Compound  Case  Method  Remark  Result
near-interface In vacancy with 2 incorporated H atoms in an amorphous Al2O3/bixbyite In2O3(001) stack  3.7 Å into the bixbyite In2O3 from interface 1  DFT (r2SCAN)  one site in one model; not checked against measurements  passivation energy E_pass relative to H2 molecules at EF = E_VBM + Eg/2 of bixbyite In2O3 (< 0 if exothermic) -5.60 eV
Zn on Ga's site with added H near the interface of Si3N4 on the polar faces of GaN  3.5 Å into the GaN from interface 1, the Ga face, (0001), of GaN against Si3N4  hybrid DFT (HSE06)  one site in one model; its depth differs with its charge; not checked against measurements  passivation reaction energy relative to H2 molecules, with the Fermi level at GaN midgap (negative if exothermic) -1.43 eV
O vacancy with 2 H added, near the interface between amorphous HfO2 and the amorphous SiO2 beneath it (model 2)  1.0 Å into the amorphous HfO2 from interface 1  DFT (r2SCAN)  one site in one model; a lower structure may be missing; not checked against measurements  reaction energy of passivation with H2 as the atomic reservoir, EF at midgap of amorphous HfO2 (negative if exothermic) -0.41 eV